Relaxed structures from a DFT study of Rh(CO) adsorbed on Rh(100)

They can include metastable forms and reference structures, such as a clean host or a free molecule. Learned potentials proposed many of the starting structures, and made any amorphous part.

A slab (CORh81), relaxed in rev-vdW-DF2 with the first 48 atoms held:
83
Lattice="10.7803 0 0 0 10.7803 0 0 0 25" pbc="T T F"
Rh 0 0 6
Rh 2.695 0 6
Rh 5.39 0 6
Rh 8.085 0 6
Rh 0 2.695 6
Rh 2.695 2.695 6
Rh 5.39 2.695 6
Rh 8.085 2.695 6
Rh 0 5.39 6
Rh 2.695 5.39 6
Rh 5.39 5.39 6
Rh 8.085 5.39 6
Rh 0 8.085 6
Rh 2.695 8.085 6
Rh 5.39 8.085 6
Rh 8.085 8.085 6
Rh 1.347 1.347 7.906
Rh 4.043 1.347 7.906
Rh 6.738 1.347 7.906
Rh 9.433 1.347 7.906
Rh 1.347 4.043 7.906
Rh 4.043 4.043 7.906
Rh 6.738 4.043 7.906
Rh 9.433 4.043 7.906
Rh 1.347 6.738 7.906
Rh 4.043 6.738 7.906
Rh 6.738 6.738 7.906
Rh 9.433 6.738 7.906
Rh 1.347 9.433 7.906
Rh 4.043 9.433 7.906
Rh 6.738 9.433 7.906
Rh 9.433 9.433 7.906
Rh 0 0 9.811
Rh 2.695 0 9.811
Rh 5.39 0 9.811
Rh 8.085 0 9.811
Rh 0 2.695 9.811
Rh 2.695 2.695 9.811
Rh 5.39 2.695 9.811
Rh 8.085 2.695 9.811
Rh 0 5.39 9.811
Rh 2.695 5.39 9.811
Rh 5.39 5.39 9.811
Rh 8.085 5.39 9.811
Rh 0 8.085 9.811
Rh 2.695 8.085 9.811
Rh 5.39 8.085 9.811
Rh 8.085 8.085 9.811
Rh 4.043 1.346 11.724
Rh 9.433 1.347 11.723
Rh 1.346 1.357 11.732
Rh 6.74 1.357 11.732
Rh 1.356 4.04 11.73
Rh 4.043 4.045 11.731
Rh 6.729 4.04 11.73
Rh 9.433 4.054 11.745
Rh 1.336 6.728 11.749
Rh 4.043 6.736 11.733
Rh 6.75 6.728 11.749
Rh 9.433 6.755 11.739
Rh 1.348 9.434 11.727
Rh 4.043 9.433 11.725
Rh 6.737 9.434 11.727
Rh 9.433 9.442 11.726
Rh 0.007 0.014 13.549
Rh 8.078 0.014 13.549
Rh 0.033 2.675 13.579
Rh 2.702 2.69 13.552
Rh 5.383 2.69 13.552
Rh 8.053 2.675 13.579
Rh 2.701 5.393 13.557
Rh 5.384 5.393 13.557
Rh 0.014 8.132 13.555
Rh 2.701 8.089 13.555
Rh 5.384 8.089 13.555
Rh 8.072 8.132 13.555
Rh 2.697 10.779 13.554
Rh 5.388 10.779 13.554
Rh 0.02 5.441 13.66
Rh 8.065 5.441 13.66
C 9.433 5.855 15.181
Rh 9.433 3.858 15.346
O 9.433 6.616 16.112

A slab (CORh81), relaxed in rev-vdW-DF2 with the first 48 atoms held:
83
Lattice="10.7803 0 0 0 10.7803 0 0 0 25" pbc="T T F"
Rh 0 0 6
Rh 2.695 0 6
Rh 5.39 0 6
Rh 8.085 0 6
Rh 0 2.695 6
Rh 2.695 2.695 6
Rh 5.39 2.695 6
Rh 8.085 2.695 6
Rh 0 5.39 6
Rh 2.695 5.39 6
Rh 5.39 5.39 6
Rh 8.085 5.39 6
Rh 0 8.085 6
Rh 2.695 8.085 6
Rh 5.39 8.085 6
Rh 8.085 8.085 6
Rh 1.347 1.347 7.906
Rh 4.043 1.347 7.906
Rh 6.738 1.347 7.906
Rh 9.433 1.347 7.906
Rh 1.347 4.043 7.906
Rh 4.043 4.043 7.906
Rh 6.738 4.043 7.906
Rh 9.433 4.043 7.906
Rh 1.347 6.738 7.906
Rh 4.043 6.738 7.906
Rh 6.738 6.738 7.906
Rh 9.433 6.738 7.906
Rh 1.347 9.433 7.906
Rh 4.043 9.433 7.906
Rh 6.738 9.433 7.906
Rh 9.433 9.433 7.906
Rh 0 0 9.811
Rh 2.695 0 9.811
Rh 5.39 0 9.811
Rh 8.085 0 9.811
Rh 0 2.695 9.811
Rh 2.695 2.695 9.811
Rh 5.39 2.695 9.811
Rh 8.085 2.695 9.811
Rh 0 5.39 9.811
Rh 2.695 5.39 9.811
Rh 5.39 5.39 9.811
Rh 8.085 5.39 9.811
Rh 0 8.085 9.811
Rh 2.695 8.085 9.811
Rh 5.39 8.085 9.811
Rh 8.085 8.085 9.811
Rh 4.035 1.347 11.731
Rh 6.72 1.33 11.708
Rh 9.43 1.35 11.74
Rh 1.341 1.355 11.738
Rh 1.352 4.046 11.736
Rh 4.046 4.041 11.733
Rh 6.74 4.04 11.74
Rh 9.43 4.04 11.749
Rh 1.345 6.735 11.733
Rh 4.045 6.738 11.729
Rh 6.745 6.732 11.738
Rh 9.436 6.742 11.736
Rh 1.348 9.435 11.729
Rh 4.042 9.433 11.728
Rh 6.737 9.425 11.731
Rh 9.431 9.437 11.733
Rh 8.073 0.005 13.552
Rh 0.014 2.676 13.596
Rh 2.698 2.692 13.557
Rh 5.396 2.683 13.552
Rh 8.069 2.679 13.588
Rh 0.037 5.428 13.595
Rh 2.707 5.398 13.552
Rh 5.386 5.392 13.555
Rh 8.066 5.405 13.596
Rh 0.008 8.097 13.552
Rh 2.698 8.088 13.557
Rh 5.387 8.085 13.557
Rh 8.082 8.088 13.557
Rh 0.001 10.777 13.555
Rh 2.695 10.777 13.557
Rh 5.388 10.778 13.554
Rh 9.459 4.069 15.316
C 10.477 5.086 16.489
O 0.338 5.726 17.207

A slab (CORh81), relaxed in rev-vdW-DF2 with the first 48 atoms held:
83
Lattice="10.7803 0 0 0 10.7803 0 0 0 25" pbc="T T F"
Rh 0 0 6
Rh 2.695 0 6
Rh 5.39 0 6
Rh 8.085 0 6
Rh 0 2.695 6
Rh 2.695 2.695 6
Rh 5.39 2.695 6
Rh 8.085 2.695 6
Rh 0 5.39 6
Rh 2.695 5.39 6
Rh 5.39 5.39 6
Rh 8.085 5.39 6
Rh 0 8.085 6
Rh 2.695 8.085 6
Rh 5.39 8.085 6
Rh 8.085 8.085 6
Rh 1.347 1.347 7.906
Rh 4.043 1.347 7.906
Rh 6.738 1.347 7.906
Rh 9.433 1.347 7.906
Rh 1.347 4.043 7.906
Rh 4.043 4.043 7.906
Rh 6.738 4.043 7.906
Rh 9.433 4.043 7.906
Rh 1.347 6.738 7.906
Rh 4.043 6.738 7.906
Rh 6.738 6.738 7.906
Rh 9.433 6.738 7.906
Rh 1.347 9.433 7.906
Rh 4.043 9.433 7.906
Rh 6.738 9.433 7.906
Rh 9.433 9.433 7.906
Rh 0 0 9.811
Rh 2.695 0 9.811
Rh 5.39 0 9.811
Rh 8.085 0 9.811
Rh 0 2.695 9.811
Rh 2.695 2.695 9.811
Rh 5.39 2.695 9.811
Rh 8.085 2.695 9.811
Rh 0 5.39 9.811
Rh 2.695 5.39 9.811
Rh 5.39 5.39 9.811
Rh 8.085 5.39 9.811
Rh 0 8.085 9.811
Rh 2.695 8.085 9.811
Rh 5.39 8.085 9.811
Rh 8.085 8.085 9.811
Rh 1.353 1.348 11.726
Rh 4.05 1.334 11.74
Rh 6.739 1.349 11.728
Rh 9.44 1.352 11.725
Rh 1.349 4.043 11.726
Rh 4.042 4.039 11.729
Rh 6.738 4.041 11.731
Rh 9.434 4.047 11.728
Rh 1.347 6.737 11.729
Rh 4.052 6.744 11.748
Rh 6.742 6.732 11.744
Rh 9.422 6.746 11.743
Rh 1.351 9.431 11.731
Rh 4.04 9.434 11.743
Rh 6.734 9.43 11.739
Rh 9.438 9.428 11.732
Rh 0.009 0.007 13.55
Rh 2.689 0.007 13.559
Rh 5.391 0.016 13.594
Rh 8.12 0.022 13.551
Rh 0.004 2.698 13.555
Rh 2.695 2.696 13.556
Rh 5.387 2.684 13.551
Rh 8.092 2.699 13.552
Rh 5.389 5.347 13.552
Rh 0.003 5.388 13.556
Rh 2.687 5.382 13.556
Rh 8.097 5.382 13.558
Rh 0 8.082 13.555
Rh 2.669 8.081 13.555
Rh 8.102 8.096 13.602
Rh 5.328 8.008 13.681
Rh 6.729 9.518 15.355
C 5.75 7.798 15.576
O 5.609 7.167 16.564

A slab (CORh81), relaxed in rev-vdW-DF2 with the first 48 atoms held:
83
Lattice="10.7803 0 0 0 10.7803 0 0 0 25" pbc="T T F"
Rh 0 0 6
Rh 2.695 0 6
Rh 5.39 0 6
Rh 8.085 0 6
Rh 0 2.695 6
Rh 2.695 2.695 6
Rh 5.39 2.695 6
Rh 8.085 2.695 6
Rh 0 5.39 6
Rh 2.695 5.39 6
Rh 5.39 5.39 6
Rh 8.085 5.39 6
Rh 0 8.085 6
Rh 2.695 8.085 6
Rh 5.39 8.085 6
Rh 8.085 8.085 6
Rh 1.347 1.347 7.906
Rh 4.043 1.347 7.906
Rh 6.738 1.347 7.906
Rh 9.433 1.347 7.906
Rh 1.347 4.043 7.906
Rh 4.043 4.043 7.906
Rh 6.738 4.043 7.906
Rh 9.433 4.043 7.906
Rh 1.347 6.738 7.906
Rh 4.043 6.738 7.906
Rh 6.738 6.738 7.906
Rh 9.433 6.738 7.906
Rh 1.347 9.433 7.906
Rh 4.043 9.433 7.906
Rh 6.738 9.433 7.906
Rh 9.433 9.433 7.906
Rh 0 0 9.811
Rh 2.695 0 9.811
Rh 5.39 0 9.811
Rh 8.085 0 9.811
Rh 0 2.695 9.811
Rh 2.695 2.695 9.811
Rh 5.39 2.695 9.811
Rh 8.085 2.695 9.811
Rh 0 5.39 9.811
Rh 2.695 5.39 9.811
Rh 5.39 5.39 9.811
Rh 8.085 5.39 9.811
Rh 0 8.085 9.811
Rh 2.695 8.085 9.811
Rh 5.39 8.085 9.811
Rh 8.085 8.085 9.811
Rh 1.34 1.342 11.738
Rh 4.041 1.348 11.729
Rh 6.741 1.344 11.733
Rh 9.429 1.351 11.736
Rh 1.348 4.035 11.731
Rh 4.043 4.042 11.728
Rh 6.737 4.045 11.729
Rh 9.435 4.046 11.733
Rh 1.365 6.72 11.709
Rh 4.05 6.737 11.731
Rh 6.744 6.745 11.739
Rh 9.435 6.74 11.739
Rh 1.345 9.43 11.74
Rh 4.039 9.431 11.733
Rh 6.734 9.436 11.736
Rh 9.435 9.431 11.749
Rh 0.018 0.015 13.596
Rh 2.699 0.001 13.556
Rh 5.379 0.008 13.553
Rh 8.049 0.038 13.597
Rh 0.003 2.698 13.556
Rh 2.698 2.695 13.557
Rh 5.387 2.698 13.557
Rh 8.077 2.706 13.553
Rh 0.012 5.395 13.552
Rh 2.697 5.388 13.554
Rh 5.39 5.387 13.557
Rh 8.084 5.386 13.555
Rh 0.017 8.069 13.587
Rh 2.69 8.073 13.552
Rh 5.387 8.082 13.557
Rh 8.071 8.064 13.597
Rh 9.401 9.45 15.316
C 8.332 10.399 16.501
O 7.649 0.207 17.225

A slab (CORh81), relaxed in rev-vdW-DF2 with the first 48 atoms held:
83
Lattice="10.7803 0 0 0 10.7803 0 0 0 25" pbc="T T F"
Rh 0 0 6
Rh 2.695 0 6
Rh 5.39 0 6
Rh 8.085 0 6
Rh 0 2.695 6
Rh 2.695 2.695 6
Rh 5.39 2.695 6
Rh 8.085 2.695 6
Rh 0 5.39 6
Rh 2.695 5.39 6
Rh 5.39 5.39 6
Rh 8.085 5.39 6
Rh 0 8.085 6
Rh 2.695 8.085 6
Rh 5.39 8.085 6
Rh 8.085 8.085 6
Rh 1.347 1.347 7.906
Rh 4.043 1.347 7.906
Rh 6.738 1.347 7.906
Rh 9.433 1.347 7.906
Rh 1.347 4.043 7.906
Rh 4.043 4.043 7.906
Rh 6.738 4.043 7.906
Rh 9.433 4.043 7.906
Rh 1.347 6.738 7.906
Rh 4.043 6.738 7.906
Rh 6.738 6.738 7.906
Rh 9.433 6.738 7.906
Rh 1.347 9.433 7.906
Rh 4.043 9.433 7.906
Rh 6.738 9.433 7.906
Rh 9.433 9.433 7.906
Rh 0 0 9.811
Rh 2.695 0 9.811
Rh 5.39 0 9.811
Rh 8.085 0 9.811
Rh 0 2.695 9.811
Rh 2.695 2.695 9.811
Rh 5.39 2.695 9.811
Rh 8.085 2.695 9.811
Rh 0 5.39 9.811
Rh 2.695 5.39 9.811
Rh 5.39 5.39 9.811
Rh 8.085 5.39 9.811
Rh 0 8.085 9.811
Rh 2.695 8.085 9.811
Rh 5.39 8.085 9.811
Rh 8.085 8.085 9.811
Rh 1.346 1.348 11.726
Rh 4.041 1.343 11.728
Rh 6.737 1.349 11.731
Rh 9.433 1.351 11.729
Rh 1.342 4.042 11.726
Rh 4.036 4.038 11.726
Rh 6.736 4.041 11.728
Rh 9.426 4.056 11.74
Rh 1.344 6.739 11.73
Rh 4.037 6.742 11.732
Rh 6.741 6.74 11.739
Rh 9.435 6.736 11.743
Rh 1.348 9.434 11.729
Rh 4.053 9.425 11.742
Rh 6.733 9.438 11.744
Rh 9.423 9.426 11.748
Rh 0.008 0.008 13.556
Rh 2.692 0.002 13.556
Rh 5.378 0.009 13.558
Rh 8.086 0.044 13.552
Rh 0.001 2.695 13.556
Rh 2.691 2.692 13.555
Rh 5.383 2.692 13.552
Rh 8.088 2.707 13.551
Rh 0.006 5.384 13.558
Rh 2.686 5.383 13.55
Rh 5.355 5.369 13.552
Rh 8.086 5.373 13.593
Rh 0.026 8.09 13.556
Rh 2.695 8.089 13.555
Rh 5.372 8.075 13.601
Rh 8.146 8.163 13.682
Rh 6.747 6.647 15.354
C 7.69 8.388 15.567
O 7.809 9.032 16.55
